[DFT-r2SCAN] amorphous phase of InGaZnO4 (3 K/ps quench), O atom (neighbours Ga at 1.86 Å (which has 4 O), Zn at 2.02 Å (4 O), Zn at 2.08 Å (4 O), Zn at 2.17 Å (4 O); 2.56 Å from the defect) at an O vacancy (charge +2; the missing O was bonded to 1 In and 2 Ga; nearest metals Ga at 2.4 Å, Zn at 2.7 Å, Ga at 2.7 Å, In at 2.8 Å and Zn at 2.8 Å) (remark: such values missed their lab check; a learned potential made the glass): quadrupole coupling C_Q of ¹⁷O = 3.15 MHz, field-gradient asymmetry η = 0.66
[DFT-r2SCAN] a-In–Ga–Zn–O with cation ratio In:Ga:Zn = 3:1:2, O atom (bonded to 1 In, 1 Ga and 1 Zn at 1.86 to 2.18 Å), defect-free, melt-quenched sample 6 (remark: such values missed their lab check; a learned potential made the glass): quadrupole coupling C_Q of ¹⁷O = 3.55 MHz, field-gradient asymmetry η = 0.84
[LAK on r2SCAN geometries] amorphous In-Ga-Zn oxide (In:Ga:Zn = 1:3:2), O atom (bonded to 2 Ga and 1 Zn at 1.81 to 2.02 Å) (the higher in coupling of 2 such), defect-free, quenched sample 5 (remark: such values missed their lab check; a learned potential made the glass): quadrupole coupling C_Q of ¹⁷O = 5.16 MHz
[DFT-r2SCAN] amorphous indium-zinc oxide (1:1 In:Zn), O atom (bonded to 2 In and 1 Zn; 2.83 Å from the defect) at interstitial H (charge -1; as H on metal; nearest metals In at 2.0 Å, In at 2.0 Å, Zn at 2.8 Å, In at 2.9 Å and In at 3.8 Å) (remark: such values missed their lab check; a learned potential made the glass; usually not the lowest form at this charge): quadrupole coupling C_Q of ¹⁷O = 4.70 MHz, field-gradient asymmetry η = 0.51